First-principles data

When a surface F atom (bonded to 3 Hf; 3.6 Å below the adsorbate-free surface's top heavy atom; one of 2 alike) beside intact adsorbed AlMe3 on fluorinated monoclinic HfO2(-111), with 18.3 F per nm² (coverage 0.76 per nm²) is calculated with r²SCAN+rVV10 (remark: the surface is metastable, as it has a lower form; partly dissociated, with a bond stretched by over 18%; at best metastable, as a reacted form is lower; a bond of the surface opens), the shortest bond length F-Hf is 2.15 Å and the longest bond length F-Hf is 2.51 Å.